{"formula": "BaBi2F8", "sg": "Imm2", "xc": "DFT-PBE", "formation energy [eV per atom]": -2.77}
{"formula": "FeCuPb2O4", "sg": "C2/c", "xc": "DFT-r2SCAN", "formation energy [eV per atom]": -1.20}
{"formula": "C3O3N3Cl3", "sg": "Pbcn", "xc": "r2SCAN+D4", "formation energy [eV per atom]": -0.30}
{"formula": "La2NiPtO6", "sg": "P21/c", "xc": "r2SCAN+U", "atomic volume [A^3/atom]": 12.5}